First-principles data

Crystal  Symmetry  System  Functional  Energy of a vacancy of Pd with the RPA's correction [eV]
B2 PdAl  Pm-3m, #221  neutral vacancy on the Pd sublattice  r2SCAN with the RPA's correction  1.66
D022 TaPd3  I4/mmm, #139  neutral vacancy on the Pd sublattice  r2SCAN with the RPA's correction  2.28